compound, case, method, remark, "energy difference from the polar Pca2_1 film, E − E_film(Pca2_1) [meV per formula unit]"
monoclinic P21/c HfO2 with 6.25% cation-site Gd doping and 1.56% of O sites vacant for charge compensation, "clamped to the polar phase's (001) plane at +1% biaxial strain, in its own lowest orientation, one quasi-random Hf30Gd2O63 cell", r2SCAN+rVV10, not checked against measurements, -25.8
polar orthorhombic ZrO2 (space group Pca2₁), "clamped to the polar phase's (101) plane at -2% biaxial strain, in its own lowest orientation", r2SCAN+rVV10, not checked against measurements, 0.0
antipolar orthorhombic (Pbca) HfO2 with Gd on 12.5% of the cation sites and compensating vacancies on 3.12% of the O sites, "clamped to the polar phase's (001) plane at -2% biaxial strain, in its own lowest orientation, one quasi-random Hf28Gd4O62 cell", GGA-PBEsol, not checked against measurements, -31.2